Simulation summary

| crystal | space group | case | theory | remark | result |
|---|---|---|---|---|---|
| transition state for F penetration into the Si-terminated PtSi(011) surface | - | axes b < a < c, 1.3 F atoms/nm², between its most stable site on the surface and that up to 2.37 Å deep | rev-vdW-DF2 | the saddle leads to a state with a displaced host atom | height of F above the clean surface's top atoms -1.50 Å; distance from F to the nearest Si 1.76 Å; Bader charge of F -0.95 e |
| cubic ScAl | Pm$\bar{3}$m, no. 221 | Ni$_{\mathrm{Sc}}$ defect | optB86b-vdW on r2SCAN geometries | not checked against measurements; may not be converged with the cell's size | solution energy (against bulk Ni and bulk Sc) 0.34 eV |